Simulation summary

[transition-state theory on ωB97M-V//r2SCAN+rVV10] a-SiO₂ with an OH site density of 4.1 sites/nm², bis(ethylcyclopentadienyl)ruthenium adsorbed on a full inhibitor layer of dichlorodimethylsilane (bound by SiMe2Cl2 + H* → SiC2H6Cl* + HCl; 2.8 per nm²), less one molecule per cell,, surface cell area 1.45 nm², p = 10 Pa (remark: not checked against measurements; one patch of a glass that a learned potential made; the slab has a lower form; with estimated vibrations): log₁₀ of the equilibrium fractional surface coverage of the undissociated molecule at 250 °C, reactions excluded = -5.7
[transition-state theory on r2SCAN+rVV10] bare Cu(111) slab, tetrakis(ethylmethylamido)hafnium adsorbed on a full inhibitor layer of ethanol (bound by EtOH → C2H5O* + ½ H2; 4.7 per nm²), surface cell area 1.48 nm², p = 10 Pa (remark: not checked against measurements; with estimated vibrations): log₁₀ of the equilibrium fractional surface coverage of the undissociated molecule at 250 °C, reactions excluded = -10.4
[transition-state theory on r2SCAN+rVV10] bare W(110) slab, HfCl4 adsorbed on a full inhibitor layer of benzaldehyde (bound by benzaldehyde → C7H5O* + ½ H2; 2.0 per nm²), less one molecule per cell,, surface cell area 1.48 nm², p = 10 Pa (remark: not checked against measurements; with estimated vibrations): log₁₀ of the equilibrium fractional surface coverage of the undissociated molecule at 250 °C, reactions excluded = 0.0
[transition-state theory on r2SCAN+rVV10] amorphous Al2O3 with 7.2 OH per nm², tetrakis(dimethylamido)titanium adsorbed, 1.11 nm² cell, gas at 10 Pa (remark: not checked against measurements; one patch of a glass that a learned potential made; the slab has a lower form): log₁₀ of the equilibrium fractional surface coverage of the undissociated molecule at 250 °C, reactions excluded = -4.3
[transition-state theory on rev-vdW-DF2//r2SCAN+rVV10] bare Ru(0001) slab, tetrakis(dimethylamido)hafnium adsorbed on a full inhibitor layer of pivalic acid (bound by tBuCOOH → C5H9O2* + ½ H2; 3.8 per nm²), surface cell area 1.57 nm², p = 10 Pa (remark: not checked against measurements; with estimated vibrations): log₁₀ of the equilibrium fractional surface coverage of the undissociated molecule at 250 °C, reactions excluded = -10.6
[transition-state theory on optB88-vdW//r2SCAN+rVV10] clean, unfunctionalized surface of amorphous HfO₂, RuO4 adsorbed, surface cell area 1.19 nm², p = 10 Pa (remark: not checked against measurements; one patch of a glass that a learned potential made): log₁₀ of the equilibrium fractional surface coverage of the undissociated molecule at 250 °C, reactions excluded = -1.1
[transition-state theory on rev-vdW-DF2//r2SCAN+rVV10] amorphous Si₃N₄ with 4.3 NH₂ and 4.3 NH per 100 Å² of surface, RuO4 adsorbed on a full inhibitor layer of 1,2,4-triazole (bound by triazole + NH2* → C2H2N3* + NH3; 3.4 per nm²), surface cell area 1.16 nm², p = 10 Pa (remark: not checked against measurements; one patch of a glass that a learned potential made; the slab has a lower form; with estimated vibrations): log₁₀ of the equilibrium fractional surface coverage of the undissociated molecule at 250 °C, reactions excluded = -7.6